Computed values

GGA-PBEsol run on Mn at the Σ27 (115)[1-10] symmetric tilt grain boundary in fcc Cu, substituting for Cu, 1.0 solute atoms per nm² (remark: may depend on the cell's size) finished: magnetic moment of the Mn solute = 3.71 Bohr magnetons
DFT-LDA run on Mn at the Σ11 (113)[1-10] symmetric tilt grain boundary in fcc Rh, substituting for Rh, 8.35 solute atoms per nm² finished: magnetic moment of the Mn solute = 2.65 Bohr magnetons
DFT-LDA run on manganese at a Σ19 [1-10](116) symmetrical tilt grain boundary in body-centered cubic molybdenum, substituting for Mo, 1.63 solute atoms per nm² (remark: the functionals differ on the solute's moment) finished: magnetic moment of the Mn solute = 0.00 Bohr magnetons
DFT-LDA run on Mn at the (10-11)[1-210] symmetric tilt grain boundary in hcp Ru, substituting for Ru, 2.53 solute atoms per nm² (remark: the functionals differ on the solute's moment) finished: magnetic moment of the Mn solute = 0.36 Bohr magnetons
DFT-LDA run on Mn substituting for Ni at the Σ3 (112)[1-10] symmetric tilt grain boundary in CsCl-type NiAl, 1.24 solute atoms per nm² finished: magnetic moment of the Mn solute = 2.08 Bohr magnetons
GGA-PBEsol run on Mn on the Ni site at the (110) twin boundary in MnP-type NiSi, 2.94 solute atoms per nm² (remark: the functionals differ on the solute's moment) finished: magnetic moment of the Mn solute = 1.01 Bohr magnetons
r²SCAN run on substitutional Mn on the Mo site at the (112)[1-10] symmetric tilt grain boundary of C11b MoSi2, 4.89 solute atoms per nm² (remark: the functionals differ on the solute's moment) finished: magnetic moment of the Mn solute = 1.28 Bohr magnetons